Computed values

formula	space group	case	functional	remark	result
Ti$_{5}$Al$_{2}$C$_{3}$ MAX phase	-	Sb$_{Ti}$ (site 3 of 3), 1 in 20	hybrid DFT (HSE06)	-	mean density of states in a window of roughly ±0.4 eV centred on E$_{F}$ 0.269 states/eV per atom
WAlO4	Cmmm	B substituting for O (next to 1 Al and 2 W), 6.25% B	DFT (r2SCAN)	-	mean density of states in a window of roughly ±0.4 eV centred on E$_{F}$ 0.129 states/eV per atom
ScInTe$_{2}$	R3m, no. 160	-	DFT (r2SCAN)	-	mean density of states in a window of roughly ±0.4 eV centred on E$_{F}$ 0.218 states/eV per atom
alpha-YC$_{2}$	-	Nb$_{Y}$, 1 in 8	DFT (LDA)	-	mean density of states in a window of roughly ±0.4 eV centred on E$_{F}$ 0.279 states/eV per atom
CaAuCuGe$_{2}$	I-4m2, no. 119	-	r²SCAN-L	-	mean density of states in a window of roughly ±0.4 eV centred on E$_{F}$ 0.321 states/eV per atom
In2S	R-3m	-	DFT (LDA)	-	mean density of states in a window of roughly ±0.4 eV centred on E$_{F}$ 0.346 states/eV per atom
FeCoNiAl	F-43m, no. 216	Ni$_{Al}^{0}$, 32-atom cell	hybrid DFT (HSE06)	-	mean density of states in a window of roughly ±0.4 eV centred on E$_{F}$ 0.179 states/eV per atom; spin polarization P close to the Fermi level 26.35 %; maximum local spin moment 3.436 μB
CaPd$_{2}$In$_{7}$	I4/mmm, no. 139	Ca$_{Pd}^{0}$, 30-atom cell	r²SCAN+D3(BJ)	-	mean density of states in a window of roughly ±0.4 eV centred on E$_{F}$ 0.357 states/eV per atom
Ta$_{7}$NbC$_{8}$	R-3m, no. 166	-	DFT (PBEsol)	-	mean density of states in a window of roughly ±0.4 eV centred on E$_{F}$ 0.313 states/eV per atom
Pd$_{6}$AgAlGa	Fmm2, no. 42	-	optB88-vdW	-	mean density of states in a window of roughly ±0.4 eV centred on E$_{F}$ 0.365 states/eV per atom
Y8GaSb3Te4	R-3m	-	optB88-vdW	-	mean density of states in a window of roughly ±0.4 eV centred on E$_{F}$ 0.315 states/eV per atom
Si8Ge5Sn3	P1	-	DFT (LDA)	-	mean density of states in a window of roughly ±0.4 eV centred on E$_{F}$ 0.101 states/eV per atom
Ti2Pt3Zn2	R-3m	-	r²SCAN+rVV10+SOC	-	mean density of states in a window of roughly ±0.4 eV centred on E$_{F}$ 0.504 states/eV per atom
Pd$_{2}$CoNi$_{3}$Sn$_{8}$	P1, no. 1	-	hybrid DFT (HSE06)	-	mean density of states in a window of roughly ±0.4 eV centred on E$_{F}$ 0.351 states/eV per atom; energy of mixing ΔE$_{mix}$ (reference states: PdNi$_{2}$Sn$_{4}$ and PdCo$_{2}$Sn$_{4}$, both in space group C2/m) 0.507 meV/atom
LaIr$_{3}$Zn$_{2}$	P6/mmm, no. 191	Zn$_{i}^{0}$, 36-atom cell	HISS	-	mean density of states in a window of roughly ±0.4 eV centred on E$_{F}$ 0.409 states/eV per atom
LaPd$_{2}$O$_{4}$	I4$_{1}$/a, no. 88	La$_{Pd}^{0}$, 28-atom cell	HISS	-	mean density of states in a window of roughly ±0.4 eV centred on E$_{F}$ 0.244 states/eV per atom
VPt$_{12}$Pd$_{3}$	P4/mmm, no. 123	-	HSE03+SOC	-	mean density of states in a window of roughly ±0.4 eV centred on E$_{F}$ 1.008 states/eV per atom
AgZnGa	P3m1	Al substituting for Ga, 1 in 9	DFT (LDA)	doubtful	mean density of states in a window of roughly ±0.4 eV centred on E$_{F}$ 0.336 states/eV per atom
C38-type MnAlGe	-	vanadium incorporated on the Mn sublattice, 1 in 8	DFT (PBEsol)	-	mean density of states in a window of roughly ±0.4 eV centred on E$_{F}$ 0.486 states/eV per atom; spin polarization P close to the Fermi level -4.92 %; M$_{tot}$ per cell 14.98 μB; maximum local spin moment 2.072 μB
Pd$_{8}$AuZn$_{2}$	C2/m, no. 12	-	r²SCAN+SOC	-	mean density of states in a window of roughly ±0.4 eV centred on E$_{F}$ 0.773 states/eV per atom
YbHg	Pm-3m	-	BEEF-vdW	-	mean density of states in a window of roughly ±0.4 eV centred on E$_{F}$ 0.512 states/eV per atom
Pd14CuBi	Amm2	neutral Pd vacancy (site 3 of 7), 32-atom cell	MS-PBEl	-	mean density of states in a window of roughly ±0.4 eV centred on E$_{F}$ 1.269 states/eV per atom
YCo$_{2}$Ge$_{2}$	Cmme, no. 67	Al$_{Co}$ (5-fold site), 1 in 12	SG4	-	mean density of states in a window of roughly ±0.4 eV centred on E$_{F}$ 0.683 states/eV per atom
Au$_{2}$Ag$_{3}$	I4/mmm, no. 139	-	vdW-DF-cx	-	mean density of states in a window of roughly ±0.4 eV centred on E$_{F}$ 0.246 states/eV per atom
Fe6CoPtNi4	Cm	neutral Pt-on-Ni antisite (site 3 of 4), 36-atom cell	r²SCAN+rVV10	-	mean density of states in a window of roughly ±0.4 eV centred on E$_{F}$ 0.710 states/eV per atom; spin polarization P close to the Fermi level -63.19 %; M$_{tot}$ per cell 65.89 μB; maximum local spin moment 3.045 μB
HfZrCTe	P6$_{3}$mc, no. 186	P$_{Te}$, 1 in 8	hybrid DFT (HSE06)	-	mean density of states in a window of roughly ±0.4 eV centred on E$_{F}$ 0.162 states/eV per atom
Nb$_{4}$Ru$_{8}$Li$_{3}$In	Pm-3m, no. 221	-	DFT (PBEsol)	-	mean density of states in a window of roughly ±0.4 eV centred on E$_{F}$ 0.809 states/eV per atom; energy of mixing ΔE$_{mix}$ (reference states: NbRu$_{2}$Li and NbRu$_{2}$In, both in space group Fm-3m) 28.46 meV/atom
Pt6AgSn	P4/mmm	neutral Pt vacancy (next to 4 Ag and 8 Pt), 32-atom cell	HSE03	-	mean density of states in a window of roughly ±0.4 eV centred on E$_{F}$ 0.683 states/eV per atom
Pd$_{3}$AgSe$_{6}$	R3, no. 146	Te$_{Se}$ (site 1 of 2), 1 in 24	optB88-vdW	doubtful	mean density of states in a window of roughly ±0.4 eV centred on E$_{F}$ 0.479 states/eV per atom
NbSe$_{2}$	P6$_{3}$/mmc, no. 194	Li$_{Nb}$ (site 1 of 2), 1 in 12	optPBE-vdW	-	mean density of states in a window of roughly ±0.4 eV centred on E$_{F}$ 0.645 states/eV per atom
CaSb2	Fddd	-	DFT (PBEsol)	doubtful	mean density of states in a window of roughly ±0.4 eV centred on E$_{F}$ 0.320 states/eV per atom
Ta$_{2}$TiSi$_{2}$C$_{5}$	P3m1, no. 156	-	optB88-vdW	-	mean density of states in a window of roughly ±0.4 eV centred on E$_{F}$ 0.336 states/eV per atom